According to r²SCAN + T-matrix and Boltzmann transport, interstitial Zn in diamond cubic Si [Fd-3m] (neutral, 1e20 defects/cm³) (remark: this method missed its lab check) has a lattice thermal conductivity at 300 K (free paths limited by boundaries to 20 nm) of 13.2 W/(m K), a lattice thermal conductivity at 300 K (free paths limited by boundaries to 100 nm) of 24.7 W/(m K) and a lattice thermal conductivity at 300 K (free paths limited by boundaries to 1000 nm) of 38.1 W/(m K). According to r²SCAN+rVV10, the removal of one surface atom as GeBr3(g) on initially bare Si0.5Ge0.5(100), with buckled dimers (p(2×2)), after adsorbing 13.1 Br per nm² (1.23 nm² surface cell) (remark: not checked against measurements; a rebuilt layer, which a real surface needn't reach; an upper bound; one random arrangement of the alloy) has a removal energy (at the easiest site found, with any ligands taken from the surface) of 2.10 eV. According to r²SCAN, a Zn atom (bonded to 5 O at 1.90 to 2.37 Å) in low-density amorphous InGaZnO4 (4.75 g/cm³) (defect-free quenched configuration #2) (remark: such values missed their lab check; a learned potential made the glass) has a quadrupole coupling C_Q of ⁶⁷Zn of 15.9 MHz and a field-gradient asymmetry η of 0.42. At the HSE06-D3(BJ)//r²SCAN+rVV10 level, the reaction N-Hf(C5H5)(NMe2)2* + NH3 + NH3 → N-Hf(C5H5)(NH2)(NMe2)* + HNMe2 + NH3 (co-reactant's ligand exchange; following N-H* + HfCp(NMe2)3 → N-Hf(C5H5)(NMe2)2* + HNMe2; the grafted Hf is bonded to one NH of the surface) on β-Si3N4(0001) with 6.0 NH2 and 6.0 NH per nm² (1.50 nm² cell) (remark: r2SCAN+rVV10 missed its lab check on barriers) shows an activation barrier (from the adsorbed state) of 0.98 eV, a transition-state energy (relative to the separated reactants) of 0.21 eV and a reverse barrier (from the adsorbed products) of 0.50 eV.